Task: estimate the r2SCAN result for S4Sc2Sr (I422).
Answer: density 2.763 g/cm³, mean distance to the nearest neighbour 2.562 Å, lattice constant a 7.480 Å, lattice constant c 6.570 Å and mean distance from the Sc site to its 4 nearest neighbours 2.452 Å

Q: What does r2SCAN give for AgAu3Zn2 (P4/mmm)?
A: The density is 14.15 g/cm³, the mean distance to the nearest neighbour is 2.723 Å and the mean distance from Ag to its 12 nearest neighbours is 2.965 Å.

Task: estimate the r2SCAN+rVV10 result for GaGeSbSe4 (R3m).
Answer: density 5.696 g/cm³, mean distance to the nearest neighbour 2.646 Å, lattice constant a 3.859 Å, lattice constant c 39.34 Å and mean distance from the Ga site to its 6 nearest neighbours 2.652 Å

Q: What does r2SCAN+rVV10 give for SiSe2 (P63mc)?
A: The density is 4.742 g/cm³, the mean distance to the nearest neighbour is 2.464 Å, the lattice constant a is 3.485 Å, the lattice constant c is 12.39 Å and the mean distance from the Si site to its 6 nearest neighbours is 2.464 Å.
In experiments on SiSe2 (Ibam), the density is 3.65 g/cm³.

Q: What does r2SCAN give for ordered MgS0.6Se0.4 (I-4m2)?
A: The density is 2.592 g/cm³, the mean distance to the nearest neighbour is 2.492 Å, the lattice constant a is 4.090 Å, the lattice constant c is 28.78 Å and the mean distance from the Mg site to its 4 nearest neighbours is 2.501 Å.

Q: What does r2SCAN give for ordered Zr0.5Ti0.5N (R-3m)?
A: The density is 6.431 g/cm³, the mean distance to the nearest neighbour is 2.186 Å, the lattice constant a is 3.129 Å, the lattice constant c is 15.26 Å and the shortest distance from Ti to another atom is 2.162 Å.

Task: estimate the r2SCAN result for AuCa2Mg (P4/mmm).
Answer: density 4.767 g/cm³, mean distance to the nearest neighbour 3.244 Å, lattice constant a 5.213 Å, lattice constant c 3.863 Å and mean distance from the Mg site to its 8 nearest neighbours 3.244 Å

Q: What does PBEsol give for Nb7Ta (I4/mmm)?
A: The density is 9.845 g/cm³, the mean distance to the nearest neighbour is 2.826 Å, the lattice constant a is 4.622 Å, the lattice constant c is 13.13 Å and the mean distance from the Ta site to its 8 nearest neighbours is 2.837 Å.

Task: estimate the r2SCAN result for ordered In0.25Al0.75As (I-42m).
Answer: density 4.267 g/cm³, mean distance to the nearest neighbour 2.478 Å, lattice constant a 5.780 Å, lattice constant c 11.54 Å and mean distance from the As site to its 4 nearest neighbours 2.504 Å

Q: What does r2SCAN give for Sc4Zr3TiIn4 (C2/m)?
A: The density is 5.948 g/cm³, the mean distance to the nearest neighbour is 2.953 Å, the lattice constant a is 15.07 Å, the lattice constant b is 5.012 Å, the lattice constant c is 8.691 Å and the β of the conventional cell is 125.2 °.

Q: What does r2SCAN give for iron diboride (P63/mmc)?
A: The density is 5.710 g/cm³, the mean distance to the nearest neighbour is 1.875 Å, the lattice constant a is 2.791 Å, the lattice constant c is 6.677 Å and the mean distance from the Fe site to its 8 nearest neighbours is 2.059 Å.

Task: estimate the PBEsol result for As2S5SeSn3 (P1).
Answer: density 4.504 g/cm³, mean distance to the nearest neighbour 2.456 Å, lattice constant a 6.537 Å, lattice constant b 6.823 Å, lattice constant c 7.033 Å and mean distance from S to its nearest neighbour 2.287 Å

Q: What does r2SCAN give for Au5Co (Cmmm) (remark: not the ground state)?
A: The density is 17.24 g/cm³, the mean distance to the nearest neighbour is 2.802 Å, the lattice constant a is 3.871 Å, the lattice constant b is 12.51 Å, the lattice constant c is 4.152 Å and the mean distance from the Co site to its 12 nearest neighbours is 2.847 Å.

Q: What does r2SCAN give for Ta3Te (Pm-3n)?
A: The density is 15.20 g/cm³, the mean distance to the nearest neighbour is 2.714 Å, the lattice constant a is 5.272 Å and the mean distance from the Ta site to its 14 nearest neighbours is 3.063 Å.

Q: What does r2SCAN give for Ta2VSi2Ge (Cmmm)?
A: The density is 9.931 g/cm³, the mean distance to the nearest neighbour is 2.523 Å, the lattice constant a is 3.489 Å, the lattice constant b is 4.620 Å, the lattice constant c is 11.24 Å and the mean distance from the Ta site to its 12 nearest neighbours is 2.849 Å.

Q: What does r2SCAN give for GeScY (P4/nmm)?
A: The density is 4.927 g/cm³, the mean distance to the nearest neighbour is 2.965 Å, the lattice constant a is 4.218 Å, the lattice constant c is 7.823 Å and the mean distance from the Sc site to its 8 nearest neighbours is 2.952 Å.

Q: What does r2SCAN give for VMo3 (Immm)?
A: The density is 9.378 g/cm³, the mean distance to the nearest neighbour is 2.690 Å, the lattice constant a is 3.109 Å, the lattice constant b is 4.391 Å, the lattice constant c is 8.788 Å and the mean distance from the V site to its 14 nearest neighbours is 2.869 Å.

Q: What does PBEsol give for K2MgSiTe4 (I-4)?
A: The density is 3.731 g/cm³, the mean distance to the nearest neighbour is 2.814 Å, the lattice constant a is 8.027 Å, the lattice constant c is 8.855 Å and the mean distance from the K site to its 4 nearest neighbours is 3.572 Å.

Q: What does PBEsol give for Al2As2GaP (Imm2)?
A: The density is 3.843 g/cm³, the mean distance to the nearest neighbour is 2.396 Å, the lattice constant a is 3.959 Å, the lattice constant b is 11.88 Å, the lattice constant c is 5.597 Å and the mean distance from the As site to its 4 nearest neighbours is 2.448 Å.

Q: What does r2SCAN give for HfIr6Ru (P4/mmm)?
A: The density is 20.18 g/cm³, the mean distance to the nearest neighbour is 2.693 Å, the lattice constant a is 5.514 Å, the lattice constant c is 3.877 Å and the mean distance from the Hf site to its 12 nearest neighbours is 2.789 Å.

Q: What does r2SCAN give for Lu3Ni2Rh (P4/mmm)?
A: The density is 11.52 g/cm³, the mean distance to the nearest neighbour is 2.847 Å, the lattice constant a is 3.285 Å, the lattice constant c is 9.949 Å and the mean distance from the Lu site to its first shell of neighbours is 3.004 Å.

Task: estimate the r2SCAN result for C2NbW2 (R-3m).
Answer: density 13.45 g/cm³, mean distance to the nearest neighbour 2.138 Å, lattice constant a 3.059 Å, lattice constant c 22.15 Å and mean distance from the W site to its 3 nearest neighbours 2.115 Å

Task: estimate the r2SCAN result for InRh4V4Zn3 (I4mm).
Answer: density 9.085 g/cm³, mean distance to the nearest neighbour 2.596 Å, lattice constant a 4.250 Å, lattice constant c 18.75 Å, mean distance from Zn to its 14 nearest neighbours 2.871 Å and mean distance from In to its 14 nearest neighbours 2.894 Å

Task: estimate the r2SCAN result for AgK3Se4Zn2 (Cm).
Answer: density 4.076 g/cm³, mean distance to the nearest neighbour 2.717 Å, lattice constant a 13.95 Å, lattice constant b 6.438 Å, lattice constant c 6.960 Å and β of the conventional cell 118.9 °